Compound	Symmetry	Functional	Net moment [μB per atom]
Ac2AlTiO6	No. 139	r2SCAN+U	0.00
BiMnSe2I	C2/m	r2SCAN+rVV10	0.00
KBaBi	No. 189	r2SCAN+rVV10	0.00
HfTi2H4	No. 227	DFT (r2SCAN)	0.00
KCuFeF6	Cc	DFT (r2SCAN)	0.00
orthorhombic KH2PO4	-	DFT (PBE)	0.00
LiGa	No. 194	DFT (r2SCAN)	0.00
MgCu2Al	Fm-3m	DFT (PBE)	0.00
AlSbO3	No. 148	r2SCAN+rVV10	0.00
CuBr	No. 194	HSE06+D3	0.00
GeBrF3	No. 36	rev-vdW-DF2	0.00
Rb2AuInI6	No. 1	r2SCAN+rVV10	0.00
Bi2CoHfO6	No. 14	DFT (r2SCAN)	0.00
EuPt4Ge2	Cmmm	DFT (r2SCAN)	1.02
Gd2O3	No. 206	hybrid DFT (HSE06)	0.00
Li5Mn6N6	No. 25	DFT (r2SCAN)	0.00
SnP2S6	No. 146	HSE06+D3	0.00
RbLi3Br4	No. 121	DFT (r2SCAN)	0.00
GaGe2	No. 44	DFT (r2SCAN)	0.00
Cs2CrOF3	No. 11	r2SCAN+rVV10	0.00
SrCa	No. 221	DFT (PBE)	0.00
Ca2Ir2Ge	No. 71	DFT (r2SCAN)	0.00
V4Co2Ni3Si3	No. 5	DFT (r2SCAN)	0.00
RbReN3Cl5	No. 2	r2SCAN+rVV10	0.00
KV4O2F5	No. 25	r2SCAN+U	0.00
ScTiGe	P4/nmm	DFT (PBE)	0.00
Ba2Ga3SiH3	No. 156	DFT (r2SCAN)	0.00
TlFeO3	P63/mmc	r2SCAN+rVV10	0.00
PbCl2-type BaI2	-	DFT (r2SCAN)	0.00
Sr2MnTeO6	No. 148	r2SCAN+U	0.00
LaCuO3	No. 221	hybrid DFT (HSE06)	0.00
ScNiBe	Cmcm	DFT (r2SCAN)	0.00